Calculations on NiSn2 (I4/mcm, #140) with HSE06 yield a DOS within ~0.2 eV of E_F of 0.371 states/eV per atom.
Calculations on Hf6MoCu (Pmmm, #47) with rev-vdW-DF2 yield a DOS within ~0.2 eV of E_F of 1.061 states/eV per atom.
Calculations on TiNi4Ga3 (I4/mmm, #139) with AM05 yield a DOS within ~0.2 eV of E_F of 0.383 states/eV per atom.
Calculations on Zn2InSb2 (I4/mmm, #139) with vdW-DF3-opt1 yield a DOS within ~0.2 eV of E_F of 0.345 states/eV per atom.
With PBEsol, we obtain for Sc4RhPt2Ga (R-3m, #166) a DOS within ~0.2 eV of E_F of 0.602 states/eV per atom.
With LDA, we obtain for CrIr7 (Fm-3m, #225) (-1.5% equibiaxial strain in (111)) a DOS within ~0.2 eV of E_F of 0.842 states/eV per atom, an electron spin polarization in an energy window around E_F of 12.59 %, a highest spin magnetic moment among all atomic sites of 1.068 Bohr magnetons, a uniaxial magnetocrystalline anisotropy constant K_u (positive for easy axis) of 0.110 MJ/m³, a M_orb for the most magnetic atomic species of 0.034 Bohr magnetons and an E_strained − E_unstrained of 17.55 meV per atom.
With PBEsol, we obtain for ScFe5 (P6/mmm, #191) (+3% shear, axes [1-100] and [11-20]) a DOS within ~0.2 eV of E_F of 0.898 states/eV per atom, an electron spin polarization in an energy window around E_F of 1.91 %, a highest spin magnetic moment among all atomic sites of 1.907 Bohr magnetons, an E_strained − E_unstrained of 3.279 meV per atom and a shear component of the stress tensor of 2.703 GPa.
Calculations on niobium gallium carbide (R-3m, #166) with HSE06 yield a DOS within ~0.2 eV of E_F of 0.365 states/eV per atom and a ⟨v_F⟩ of 5.787 10⁵ m/s.
Calculations on Ti3Ru2Al (P4/mmm) with r2SCAN+rVV10 yield a DOS within ~0.2 eV of E_F of 0.635 states/eV per atom.
Calculations on h-ditungsten trinitride (at a pressure of 1.5 GPa) with vdW-DF3-opt1 yield a DOS within ~0.2 eV of E_F of 0.399 states/eV per atom.
Calculations on MoPt2-type VNi2 (+3% shear, axes [010] and [100]) with LDA yield a DOS within ~0.2 eV of E_F of 0.812 states/eV per atom, a ⟨v_F⟩ of 3.678 10⁵ m/s, an E_strained − E_unstrained of 4.626 meV per atom and a shear component of the stress tensor of 4.670 GPa.
Calculations on YbAg2P2 (P-3m1) with LDA yield a DOS within ~0.2 eV of E_F of 0.749 states/eV per atom.